Simulation summary

compound & symmetry & system & functional & remark & result \\
\hline
nitrogen trifluoride (NF3) & R3m & - & r2SCAN+rVV10 & - & density 2.07 g/cm³; energy above competing phases 10 meV/atom; cohesive energy 2.39 eV/atom \\
ordered W0.5Mo0.5I2 & Cmc21 & (201) slab & DFT (r2SCAN) & may be polar & surface energy 0.15 J/m² \\
MgI2 & P42/mnm & (101) surface & DFT (r2SCAN) & - & surface energy 0.08 J/m² \\
FeMn3Te4 & P-3m1 & - & DFT (r2SCAN) & - & largest atomic moment 4.36 μB; magnetisation 0.06 T \\